DFT results

AsPSc2 (P6_3/mmc) / MACE-MPA-0 (machine-learned potential) / volume: 20.0 Å³/atom